Calculated properties

Pd (Fm-3m) was studied in vdW-DF, where its density of states at the Fermi level equals 2.817 states/eV per atom, its mean Fermi velocity equals 2.295 10⁵ m/s, its elastic constant C11 equals 147.6 GPa, its elastic constant C12 equals 120.6 GPa and its elastic constant C44 equals 46.35 GPa. In experiments on Pd (Fm-3m), the C11 is 226.51 GPa (single crystal, 220 K), the C12 is 176.1 GPa (0 K, adiabatic) and the C44 is 72 GPa (single crystal). Within DFT-PBE, MgZnO2 (P3m1) is found to have an electron effective mass of 0.27 m_e.